Simulation summary

monoclinic Ga2O3, nearest-neighbor S_O–Be_Ga pair, charge +3, at a 6-fold site of Ga and a 4-fold site of O, C1 but nearly Cs symmetry, atom: the defect's Be, with 3 O and 1 S as neighbours / DFT (r2SCAN) (remark: the structure may be metastable in r2SCAN) / largest principal self-force constant with all other atoms frozen: 17.8 eV/Å² / intermediate principal value of the onsite force-constant tensor Φ_ii (all other atoms clamped): 14.0 eV/Å² / self-force constant along the softest principal axis with the rest of the lattice frozen: 9.24 eV/Å²
alpha-quartz SiO2 in P3221, P on Si's site next to a vacancy of O, charge -1, C1 symmetry, atom: the defect's P, with 2 O and 1 Si as neighbours / DFT (r2SCAN) / largest principal self-force constant with all other atoms frozen: 27.6 eV/Å² / intermediate principal value of the onsite force-constant tensor Φ_ii (all other atoms clamped): 26.0 eV/Å² / self-force constant along the softest principal axis with the rest of the lattice frozen: 19.5 eV/Å²
4H-SiC in P63mc, P on Si's site next to interstitial C, 4H polytype, charge -1, C1 but nearly Cs symmetry, atom: the defect's P, with 4 C as neighbours / DFT (r2SCAN) / largest principal self-force constant with all other atoms frozen: 50.2 eV/Å² / intermediate principal value of the onsite force-constant tensor Φ_ii (all other atoms clamped): 28.6 eV/Å² / self-force constant along the softest principal axis with the rest of the lattice frozen: 27.4 eV/Å²
monoclinic HfO2 in P21/c, #14, nearest-neighbor H_i–V_O pair, charge -1, at a 4-fold site of O, C1 symmetry, atom: the defect's H, with 3 Hf and 3 O as neighbours / DFT (r2SCAN) / largest principal self-force constant with all other atoms frozen: 8.08 eV/Å² / intermediate principal value of the onsite force-constant tensor Φ_ii (all other atoms clamped): 4.58 eV/Å² / self-force constant along the softest principal axis with the rest of the lattice frozen: 2.16 eV/Å² / E_ZP(H) − E_ZP(D) in the harmonic approximation: 60 meV
hafnon (HfSiO4), nearest-neighbor Si_Hf–F_O pair, charge -1, C1 symmetry, atom: the defect's F, with 1 Si and 1 Hf as neighbours / DFT (r2SCAN) / largest principal self-force constant with all other atoms frozen: 32.7 eV/Å² / intermediate principal value of the onsite force-constant tensor Φ_ii (all other atoms clamped): 6.76 eV/Å² / self-force constant along the softest principal axis with the rest of the lattice frozen: 3.06 eV/Å²
diamond cubic Si in Fd-3m, C on Si's site next to interstitial Cl, charge +1, C1 symmetry, atom: the defect's C, with 4 Si as neighbours / DFT (r2SCAN) / largest principal self-force constant with all other atoms frozen: 16.5 eV/Å² / intermediate principal value of the onsite force-constant tensor Φ_ii (all other atoms clamped): 13.2 eV/Å² / self-force constant along the softest principal axis with the rest of the lattice frozen: 12.6 eV/Å²
α-Al2O3, nearest-neighbor N_O–Ge_Al pair, charge 0, C1 symmetry, atom: the defect's N, with 1 Ge and 3 Al as neighbours / DFT (r2SCAN) / largest principal self-force constant with all other atoms frozen: 40.0 eV/Å² / intermediate principal value of the onsite force-constant tensor Φ_ii (all other atoms clamped): 28.5 eV/Å² / self-force constant along the softest principal axis with the rest of the lattice frozen: 15.6 eV/Å²
anatase (TiO2), nearest-neighbor H_i–H_i pair, charge +2, C2h symmetry, atom: one of the defect's two H, with 1 O as neighbours / DFT (r2SCAN) / largest principal self-force constant with all other atoms frozen: 44.7 eV/Å² / intermediate principal value of the onsite force-constant tensor Φ_ii (all other atoms clamped): 3.02 eV/Å² / self-force constant along the softest principal axis with the rest of the lattice frozen: 2.06 eV/Å² / E_ZP(H) − E_ZP(D) in the harmonic approximation: 90 meV
beta-Si3N4, nearest-neighbor H_i–V_N pair, charge -3, Cs symmetry, atom: the defect's H, with 1 Si as neighbours / DFT (r2SCAN) / largest principal self-force constant with all other atoms frozen: 11.3 eV/Å² / intermediate principal value of the onsite force-constant tensor Φ_ii (all other atoms clamped): 3.50 eV/Å² / self-force constant along the softest principal axis with the rest of the lattice frozen: 2.24 eV/Å² / E_ZP(H) − E_ZP(D) in the harmonic approximation: 63 meV
zincblende GaP in F-43m, #216, N_P, charge 0, Td symmetry, atom: the defect's N, with 4 Ga as neighbours / DFT (r2SCAN) / largest principal self-force constant with all other atoms frozen: 11.1 eV/Å² / intermediate principal value of the onsite force-constant tensor Φ_ii (all other atoms clamped): 11.1 eV/Å² / self-force constant along the softest principal axis with the rest of the lattice frozen: 11.0 eV/Å²
HfZrO4 in Pc, C on O's site next to interstitial H, polar orthorhombic phase, Hf and Zr in alternate (001) planes, charge +3, at a 3-fold site of O, C1 symmetry, atom: the defect's H, with 1 C, 1 Zr and 1 Hf as neighbours / DFT (r2SCAN) (remark: the structure may be metastable in r2SCAN) / largest principal self-force constant with all other atoms frozen: 31.5 eV/Å² / intermediate principal value of the onsite force-constant tensor Φ_ii (all other atoms clamped): 6.64 eV/Å² / self-force constant along the softest principal axis with the rest of the lattice frozen: 4.21 eV/Å² / E_ZP(H) − E_ZP(D) in the harmonic approximation: 93 meV
rutile SnO2 in P42/mnm, interstitial O, charge +1, C1 but nearly C2 symmetry, atom: the defect's O, with 1 O and 2 Sn as neighbours / DFT (r2SCAN) / largest principal self-force constant with all other atoms frozen: 40.2 eV/Å² / intermediate principal value of the onsite force-constant tensor Φ_ii (all other atoms clamped): 11.6 eV/Å² / self-force constant along the softest principal axis with the rest of the lattice frozen: 2.07 eV/Å²